Calculated properties

Crystal	System	Method	Remark	Result
tetragonal (P42/nmc) Hf0.5Zr0.5O2 with Al on 3.12% of the cation sites, Y on 3.12% of the cation sites and compensating vacancies on 1.56% of the O sites	stress-free, one quasi-random Hf15Zr15AlYO63 cell	r²SCAN+rVV10	-	cell volume per cation 33.33 Å³
Y-doped antipolar o-ZrO2 (Pbca), Y on 6.25% of cation sites, 1.56% compensating and 3.12% uncompensated V_O as fractions of O sites	no applied stress, one SQS realization with cell contents Zr30Y2O61	r²SCAN+rVV10	-	cell volume per cation 33.81 Å³
polar orthorhombic (Pca21) ZrO2 with La on 3.12% of the cation sites, Y on 3.12% of the cation sites and compensating vacancies on 1.56% of the O sites	stress-free, one quasi-random Zr30LaYO63 cell, lowest unconstrained path found for polarization reversal in 32 formula units	r²SCAN+rVV10	-	V‡ per cation site 34.45 Å³; calculated bandgap (at the transition state) 4.0 eV
vacancy-compensated Mg-doped ZrO2 in the antipolar Pbca structure, 3.12% Mg on cation sites, 1.56% V_O on O sites	on a (001) polar-phase template at -3% epitaxial strain, in its own energetically favored orientation, one Zr31MgO63 quasirandom configuration	r²SCAN+rVV10	-	cell volume per cation 33.19 Å³; mean biaxial stress (tension positive) -4.0 GPa
wz-AlN:Mg,Hf with 8.33% Mg and 8.33% Hf as percentages of all cation sites	(0001) thin film under +3% biaxial strain, one quasirandom Al40Mg4Hf4N48 supercell	r²SCAN+rVV10	-	cell volume per cation 22.49 Å³; ratio of the c to the a lattice parameter 1.491; mean u parameter 0.3983; mean biaxial stress (tension positive) 10.7 GPa
P42/nmc tetragonal HfO2 containing 12.5% lutetium and 12.5% tantalum on the metal sites	no applied stress, one SQS realization with cell contents Hf24Lu4Ta4O64	r²SCAN+rVV10	-	cell volume per cation 33.22 Å³
Pca2₁ HfO2 with 3.12% Mg on cation sites, compensated by vacancies on 1.56% of O sites	(001) thin film under -3% biaxial strain, one quasirandom Hf31MgO63 supercell	r²SCAN+rVV10	-	cell volume per cation 31.78 Å³; average anion off-centering along the polar direction, relative to the fluorite sites 0.294 Å; mean biaxial stress (tension positive) -15.7 GPa
wurtzite-structure Al0.75Sc0.25N with 16.7% of its cation sites occupied by In	stress-free, single Al28Sc12In8N48 special quasirandom structure, collective polarization reversal through the hexagonal-BN-like intermediate	r²SCAN+rVV10	-	V‡ per cation site 22.88 Å³; axial ratio c/a of the saddle-point configuration 1.272; calculated bandgap (at the transition state) 2.4 eV
tetragonal ZrO2:C (P42/nmc, C at 3.12% of cations)	no applied stress, one SQS realization with cell contents Zr31CO64	r²SCAN+rVV10	-	cell volume per cation 33.57 Å³
wurtzite-phase Al0.75Sc0.25N in which 4.17% vacancies on the cation sublattice are compensated by 4.17% vacancies on the nitrogen sublattice	no applied stress, one SQS realization with cell contents Al34Sc12N46	r²SCAN+rVV10	-	cell volume per cation 22.52 Å³; ratio of the c to the a lattice parameter 1.520; mean u parameter 0.4134
polar orthorhombic (Pca21) ZrO2 with Fe on 18.8% of the cation sites and compensating vacancies on 4.69% of the O sites	stress-free, one quasi-random Zr26Fe6O61 cell	r²SCAN+rVV10	-	cell volume per cation 33.38 Å³; average anion off-centering along the polar direction, relative to the fluorite sites 0.246 Å; total magnetic moment of the cell (spin only, ferromagnetic initialization) 30 μ_B
layered hexagonal (held flat) Al0.67Sc0.33N with Ga on 8.33% of the cation sites	clamped to the wurtzite phase's (0001) plane at -3% biaxial strain, one quasi-random Al28Sc16Ga4N48 cell	r²SCAN+rVV10	-	cell volume per cation 20.52 Å³; ratio of the c to the a lattice parameter 1.490; mean biaxial stress (tension positive) -45.4 GPa
Pca2₁ Hf0.5Zr0.5O2 with 6.25% Ga on cation sites, compensated by vacancies on 1.56% of O sites	(001) film, -3% biaxial strain, Hf15Zr15Ga2O63 SQS cell, homogeneous polarization switching with polar and spacer layers interchanged	r²SCAN+rVV10	-	V‡ per cation site 31.97 Å³; calculated bandgap (at the transition state) 4.0 eV
La,Ta-codoped polar orthorhombic ZrO2 (Pca2₁) with 12.5% La and 12.5% Ta on the cation sites	zero stress, single Zr24La4Ta4O64 SQS, homogeneous polarization switching via the tetragonal phase	r²SCAN+rVV10	the polar phase is strongly distorted	V‡ per cation site 35.25 Å³; calculated bandgap (at the transition state) 4.2 eV
P21/c monoclinic phase of HfO2 with Gd dopants at 12.5% of cation sites and charge-neutralizing O vacancies at 3.12% of sites	on a (001) polar-phase template at -2% epitaxial strain, in its own energetically favored orientation, one Hf28Gd4O62 quasirandom configuration	r²SCAN+rVV10	-	cell volume per cation 34.12 Å³; mean biaxial stress (tension positive) -9.3 GPa
Si-doped polar orthorhombic ZrO2 (Pca2₁) with Si on 6.25% of cation sites	on a (001) polar-phase template at -1% epitaxial strain, in its own energetically favored orientation, one Zr30Si2O64 quasirandom configuration	r²SCAN+rVV10	-	cell volume per cation 33.43 Å³; mean biaxial stress (tension positive) -4.1 GPa